## monolayer WSSe (S side down) on TiS2
r2SCAN+rVV10 results
unrelaxed work of adhesion: 0.282 J m⁻²
interlayer distance: 3.29 Å
contact work function: 5.98 eV
vacuum level shift on adding the 2D layer: -0.939 eV

## cubic SrTiO3(100) on top of tetragonal ZrO2(001)
r2SCAN+rVV10 results
work of interfacial separation: 1.68 J m⁻²
d_min (film–substrate): 1.92 Å
interface dipole: -0.746 eV

## a-Hf2Ta2O9 in contact with 4H-SiC
dielectric-dependent PBE0 results
remark: a learned potential made the glass
calculated dielectric film band gap (Eg): 5.88 eV

## MoSeTe on ZrSe2
r2SCAN+rVV10 with HSE06 band edges results
remark: unreliable, as it has next to no gap; this method failed a lab check: barrier for holes
band offset VBM(ZrSe2) − VBM(MoSeTe): -0.806 eV